Simulation summary

r²SCAN gives Hf₃MnSb₂Sc₃ (#189) a magnitude of the Mn spin magnetic moment with spin-orbit coupling of 2.65 μB and a total spin magnetization with SOC of 2.35 μB per formula unit.
r²SCAN predicts that Y6Rh2In (Immm) has a 400–700 nm absorption cross section per volume of a sphere in water in the small-particle limit of 18 μm²/μm³ and a 700–1350 nm absorption cross section per volume of a sphere in water in the small-particle limit of 5.1 μm²/μm³.
HSE06 gives Ca₃(SO₄)₃·2H₂O (#5) a calculated minimum vertical gap between the valence and conduction bands of 7.88 eV and a calculated E_g (with SOC) of 7.88 eV.
r²SCAN gives ErLi₃Pm₂Se₆ (#12) an electron effective mass of 0.45 mₑ.
HSE06 predicts that CdAu2O4 (I41/a) has a calculated E_g of 3.0 eV.
r2SCAN+rVV10 gives C₁₂H₁₈Cl₃NO₂Si₂Ti (#2) an electron effective mass m_n* (density of states) of 16 mₑ, a 300 K effective density of conduction-band states N_C of 1.7e+21 cm⁻³, a ΔE to next CB of 0.02 eV, a hole effective mass m_h* of 27 mₑ, a density-of-states mass m_d* for holes of 11 mₑ and a VB effective density of states at 300 K of 8.8e+20 cm⁻³.
HSE06 predicts that InIrNiZr (#216) has a largest unsigned sphere-projected magnetic moment among nickel sites of 1.05 μB.
r2SCAN+rVV10 predicts that BaCuSe₂ (#129) has an average Ba Bader charge of 1.45 e, an average Cu Bader charge of 0.42 e and an average Se Bader charge of -0.93 e.